First-principles data

Ru7Al3 (space group No. 12); DFT (r2SCAN); lattice constant a: 12.53 angstrom; unit cell dimension b: 4.318 angstrom; c-axis lattice parameter: 5.196 angstrom; density: 9.614 g/cc; mean nearest-neighbour (NN) spacing: 2.552 angstrom; conventional unit cell angle β: 104.4 °
silica (space group No. 9), under +4.5% shear between [010] and [001]; DD-RSH-CAM; calculated band gap: 10.8 eV; vs expt.: unstrained SiO2 (quartz, P3121): band gap 9.0 eV (approximate)
NaBaCdBi (space group P4/nmm); DFT (r2SCAN); cell volume per atom: 34 A^3/atom
Ba3Li3CdAu4 (space group No. 8), constrained to the Ba3Mg3CdAu4 lattice; DFT-PBEsol; DOS within ~0.4 eV of EF: 0.520 states/eV per atom